Calculated properties

DFT (LDA) run on rocksalt hafnium carbide [Fm-3m, cubic], Zr_Hf, 1 out of 16 (remark: doubtful: it includes the strain energy of another functional's geometry) finished: substitutional energy = 0.20 eV
rev-vdW-DF2 run on PtNiCuAl3 [R3m], Zn substituting for Al (next to 3 Al, 3 Cu, 3 Ni and 1 Pt), 1 in 12 (remark: doubtful: it includes the strain energy of another functional's geometry) finished: substitutional energy = 0.69 eV
SevenNet-l3i5 (machine-learned potential) run on Al3N2As [Cm, monoclinic], Ge_As, 1 out of 5 finished: substitutional energy = 1.11 eV
SevenNet-0+D3(BJ) (machine-learned potential) run on W3MoS5Se3 [P3m1, trigonal], Sb_Se (site 1 of 3), 1 out of 9 finished: substitutional energy = 1.19 eV
PET-MAD-S 1.6 (machine-learned potential) run on Si4C3Ge [Amm2, orthorhombic], As_Ge, 1 out of 4 finished: substitutional energy = -0.63 eV
DFT-r2SCAN run on layered lithium niobite, P_O, 1 out of 16 finished: substitutional energy = 6.39 eV
PET-MAD-S 1.6 (machine-learned potential) run on rock-salt ZrC [Fm-3m], Hf substituting for Zr, 1 in 16 finished: substitutional energy = -0.15 eV
DFT-PBEsol run on PZT 50/50 [Pmm2, orthorhombic], Tl_Pb, 1 out of 8 finished: substitutional energy = 1.92 eV
revPBE run on Sc2InN3 [P-3m1, trigonal], Ge_In, +3% (0001) biaxial strain ({111} of the parent cubic lattice), 1 out of 4 replaced (remark: doubtful: it includes the strain energy of another functional's geometry) finished: substitutional energy = 1.16 eV
PET-OMat-S+D3(BJ) (machine-learned potential) run on WSeTe [P3m1, trigonal], vanadium-for-W substitution (site 1 of 4), 1 out of 12 finished: substitutional energy = -0.65 eV
MACE-MPA-0 (machine-learned potential) run on YScAl4N6 [Cm, monoclinic], O_N (site 2 of 4), 1 out of 18 finished: substitutional energy = -2.32 eV
MACE-MPA-0 (machine-learned potential) run on NbWS4 [P-6m2, hexagonal], P_S (next to 3 W), 1 out of 16 (remark: doubtful: it includes the strain energy of another functional's geometry) finished: substitutional energy = 1.28 eV
DFT-r2SCAN run on SnGeSi [P3m1], Al substituting for Sn (next to 4 Ge), 1 in 8 (remark: doubtful) finished: substitutional energy = -0.22 eV
DFT-PBEsol run on defect chalcopyrite mercury gallium selenide [I-4, tetragonal], Br_Se, 1 out of 20 finished: substitutional energy = 0.61 eV
DFT-PBE run on Sn2CGe [P3m1, trigonal], Bi_Ge, 1 out of 9 finished: substitutional energy = 1.12 eV
MACE-MPA-0 (machine-learned potential) run on ScInAl2O6 [R3, rhombohedral], Hf_Sc, 1 out of 4 finished: substitutional energy = 0.18 eV